{"formula": "α-Al₂O₃", "case": "V_O-F_O associate, charge -1", "xc": "r²SCAN", "remark": "such values missed their lab check", "initial-state O 1s core-level binding energy shift relative to the pristine crystal for an atom 3.5 Å from the defect center [eV]": -0.22, "O 1s binding energy shift from the defect-free crystal in the initial-state approximation, for one atom 3.7 Å from the defect centre (lower value of 2 site types at this distance) [eV]": -0.60, "O 1s BE(defective) − BE(pristine), initial state only, single atom, higher-valued of 2 kinds of site at 3.7 Å from the defect centre [eV]": -0.37, "initial-state O 1s core-level binding energy shift relative to the pristine crystal for an atom 4.2 Å from the defect center [eV]": -0.51, "initial-state O 1s core-level binding energy shift relative to the pristine crystal for an atom 4.3 Å from the defect center [eV]": -0.68}
{"formula": "α-quartz SiO₂", "case": "V_O, charge 0", "xc": "r²SCAN", "remark": "such values missed their lab check", "initial-state O 1s core-level binding energy shift relative to the pristine crystal for an atom 2.1 Å from the defect center [eV]": -0.01, "O 1s binding energy shift from the defect-free crystal in the initial-state approximation, for one atom 2.4 Å from the defect centre (lower value of 2 site types at this distance) [eV]": -0.03, "oxygen 1s initial-state chemical shift in binding energy, referenced to the perfect lattice and averaged over the 2 atoms in the higher-valued of 2 distinct sets lying 2.4 Å from the centre of the defect [eV]": 0.05, "initial-state O 1s core-level binding energy shift relative to the pristine crystal for an atom 2.5 Å from the defect center [eV]": -0.06, "initial-state O 1s core-level binding energy shift relative to the pristine crystal for an atom 2.6 Å from the defect center [eV]": -0.04, "initial-state O 1s core-level binding energy shift relative to the pristine crystal for an atom 3.3 Å from the defect center [eV]": 0.05}
{"formula": "HfZrO4", "sg": "Pc", "case": "F on O's site next to Mg on Hf's site, polar orthorhombic phase, Hf and Zr in alternate (001) planes, charge -1, on the O site with 2 Hf at 2.04 to 2.13 Å and 1 Zr at 2.17 Å", "xc": "r²SCAN", "remark": "such values missed their lab check", "initial-state O 1s core-level binding energy shift relative to the pristine crystal for an atom 3.2 Å from the defect center (2nd highest value among 3 inequivalent site types at that distance) [eV]": -0.12, "initial-state O 1s core-level binding-energy shift relative to the perfect crystal (single atom 3.2 Å from the defect center, highest value among 3 inequivalent sites at that distance) [eV]": -0.06, "initial-state O 1s core-level binding energy shift relative to the pristine crystal for an atom 3.4 Å from the defect center [eV]": -0.06, "O 1s binding energy shift from the defect-free crystal in the initial-state approximation, for one atom 3.5 Å from the defect centre (lower value of 2 site types at this distance) [eV]": -0.12, "O 1s BE(defective) − BE(pristine), initial state only, single atom, higher-valued of 2 kinds of site at 3.5 Å from the defect centre [eV]": 0.01}
{"formula": "cubic In₂O₃", "case": "C_O, charge +2", "xc": "r²SCAN", "remark": "such values missed their lab check", "initial-state O 1s core-level binding energy shift relative to the pristine crystal for an atom 1.7 Å from the defect center [eV]": 2.99, "initial-state O 1s core-level binding energy shift relative to the pristine crystal for an atom 2.4 Å from the defect center [eV]": 2.87, "initial-state O 1s core-level binding energy shift relative to the pristine crystal for an atom 2.6 Å from the defect center [eV]": 1.07, "initial-state O 1s core-level binding energy shift relative to the pristine crystal for an atom 2.8 Å from the defect center [eV]": 1.11, "initial-state O 1s core-level binding energy shift relative to the pristine crystal for an atom 3.0 Å from the defect center [eV]": 0.59, "initial-state O 1s core-level binding energy shift relative to the pristine crystal for an atom 3.1 Å from the defect center [eV]": 0.57}
{"formula": "baddeleyite-type HfO₂", "case": "V_O-Al_Hf associate, charge -1, on the O site with 4 Hf at 2.14 to 2.25 Å", "xc": "r²SCAN", "remark": "such values missed their lab check", "initial-state O 1s core-level shift (CLS) in binding energy vs. pristine bulk, mean over 2 atoms 3.4 Å from the defect centre [eV]": -0.04, "initial-state O 1s core-level binding energy shift relative to the pristine crystal for an atom 4.2 Å from the defect center [eV]": -0.22}
{"formula": "baddeleyite (ZrO₂)", "case": "Oᵢ-Oᵢ associate, charge +2", "xc": "r²SCAN", "remark": "such values missed their lab check", "initial-state O 1s core-level binding energy shift relative to the pristine crystal for an atom 4.2 Å from the defect center [eV]": 0.35}